Calculated properties

| Crystal | System | Theory | Remark | Result |
|---|---|---|---|---|
| substitutional W at a lattice site 4.5 Å below the stepped Rh(211) surface | - | RPBE on rescaled rev-vdW-DF2 geometries | the same calculation in rev-vdW-DF2 missed its lab check on pure metals | substitution energy (W taken from solid W, Rh returned to solid Rh) -0.88 eV |
| P in place of one N atom in the top plane of the TiN(100) surface | off-site relaxation of P | r²SCAN+rVV10 on rescaled rev-vdW-DF2 geometries | the same calculation in rev-vdW-DF2 missed its lab check on pure metals | substitution energy (P taken from gaseous PH3 minus 3/2 H2, N returned to gaseous NH3 minus 3/2 H2) -0.24 eV; segregation energy (from the like site 4.3 Å deep, negative if this site is favored) -3.89 eV |
| S-doped Pt(111) (one substitutional dopant, site 4.6 Å below the surface) | - | r²SCAN+rVV10 on rescaled rev-vdW-DF2 geometries | the same calculation in rev-vdW-DF2 missed its lab check on pure metals | substitution energy (S taken from gaseous H2S minus H2, Pt returned to solid Pt) 0.96 eV |
| Ru_Sc in ScSi(010) (Sc termination, depth 2.6 Å) | axes c < a < b | BEEF-vdW on rescaled rev-vdW-DF2 geometries | the same calculation in rev-vdW-DF2 missed its lab check on pure metals | substitution energy (Ru taken from solid Ru, Sc returned to solid Sc) 1.80 eV |
| Zr on Ta's site in amorphous Ta4N5 | mean over sites | RPBE on r²SCAN geometries | not checked against measurements; a learned potential made the glass | substitution energy (against bulk Zr and bulk Ta) -1.11 eV |
| single As_Al defect 4.7 Å beneath the Al-terminated (001) surface of θ-CuAl$_2$ | - | r²SCAN+rVV10 on rescaled rev-vdW-DF2 geometries | the same calculation in rev-vdW-DF2 missed its lab check on pure metals | substitution energy (As taken from gaseous AsH3 minus 3/2 H2, Al returned to solid Al) 0.04 eV |
| NiAl(110) slab with one W atom substituted at the Ni site 4.2 Å below its Al/Ni-terminated surface | - | rev-vdW-DF2 | this method missed its lab check on pure metals | substitution energy (W taken from solid W, Ni returned to ferromagnetic solid Ni) 2.43 eV |
| Al$_3$Sc(111) slab with one P atom substituted at the Sc site 0.2 Å below its Al/Sc-terminated surface | off-site relaxation of P | BEEF-vdW on rescaled rev-vdW-DF2 geometries | the same calculation in rev-vdW-DF2 missed its lab check on pure metals | substitution energy (P taken from gaseous PH3 minus 3/2 H2, Sc returned to solid Sc) 1.62 eV; segregation energy (from the like site 4.9 Å deep, negative if this site is favored) -0.98 eV |
| Ag_Co defect 3.8 Å beneath the Si-terminated (111) surface of CoSi$_2$ | - | rev-vdW-DF2 | this method missed its lab check on pure metals; the thin clean slab is slightly more stable with its upper planes slid | substitution energy (Ag taken from solid Ag, Co returned to ferromagnetic solid Co) 2.84 eV |
| I in place of one Al atom 2.8 Å below the Al-terminated RuAl(100) surface | - | r²SCAN+rVV10 on rescaled rev-vdW-DF2 geometries | the same calculation in rev-vdW-DF2 missed its lab check on pure metals | substitution energy (I taken from gaseous HI minus ½ H2, Al returned to solid Al) 3.79 eV; segregation energy (from the like site 5.8 Å deep, negative if this site is favored) 0.55 eV |
| substitutional Ga at the Mo site 4.6 Å below the Mo/Si-terminated (110) surface of tetragonal MoSi$_2$ | - | rev-vdW-DF2 | this method missed its lab check on pure metals | substitution energy (Ga taken from gaseous GaH3 minus 3/2 H2, Mo returned to solid Mo) 2.54 eV |
| substitutional F on the Ti site 4.5 Å below the Si-terminated C49-TiSi$_2$(021) surface | axes a < c < b, F relaxes off the site | RPBE on rescaled rev-vdW-DF2 geometries | the same calculation in rev-vdW-DF2 missed its lab check on pure metals; the real surface would probably be partly covered by its own adatoms | substitution energy (F taken from gaseous HF minus ½ H2, Ti returned to solid Ti) 4.33 eV |